[HSE06 hybrid DFT] Cd1 P2 Sr2 (Cmc2₁, no. 36): magnetic moment = 0.0 μB per atom
[DFT (PBE)] Ca4In2N (I41/amd): magnetic moment = 0.0 μB per atom
[r2SCAN meta-GGA] NaCu4S4 (R-3m): magnetic moment = 0.0 μB per atom
[r2SCAN meta-GGA] Mn1 Mo2 O4 (P2, no. 3): magnetic moment = 0.0 μB per atom
[r2SCAN meta-GGA] Cs1 F4 Pt1 (P4/mmm, no. 123): magnetic moment = 0.0 μB per atom
[r2SCAN meta-GGA] Zr3Fe2Ge3 (Cmcm): magnetic moment = 0.5 μB per atom
[r2SCAN meta-GGA] B1 In1 Tm3 (Pm3̄m, no. 221) (remark: 4f moments left out): magnetic moment = 0.0 μB per atom
[DFT (PBE)] Li7 Sn2 (Cmmm, no. 65): magnetic moment = 0.0 μB per atom